DFT results

When hydroxylated m-ZrO2 (-111) surface, bridging OH density 4.5 nm⁻², following replacement of 0.8 OH nm⁻² by Br (1.33 nm² cell) is calculated with r2SCAN+rVV10, the valence band maximum of the slab's upper half relative to vacuum is -6.58 eV and the conduction band edge of the slab's upper half on the absolute (vacuum) scale is -2.53 eV.